Compound, Space group, System, Method, Specific surface energy [J/m^2]
tetragonal VNbBi2O8, I-4m2, "(100) slab, 11.1 Å slab", PET-MAD-S 1.6+D3(BJ) (machine-learned potential), 0.5
monoclinic BiCdS2Br, C2/m, "(010) slab, 4.0 Å slab", r2SCAN, 0.2